Formula  Space group  System  Method  Result
SnGeBi2Te5  R3m  +2.4% uniaxial strain along [1-100], other dimensions held  HSE06  theoretical min. direct gap 0.410 eV
SrMg2Bi2  I4/mmm  (001) in-plane biaxial strain of +1%  HSE06  theoretical min. direct gap 0.416 eV; strain energy per atom 1.494 meV per atom; average in-plane normal stress (+ tensile, − compressive) 0.757 GPa